r²SCAN+D3(BJ) run on GaAlInB₂N₅ (Cm, monoclinic) (remark: doubtful: it includes the strain energy of another functional's geometry) finished: mixing energy relative to GaAl₂B₂N₅ and GaIn₂B₂N₅ in the Cm structure = 38.59 meV/atom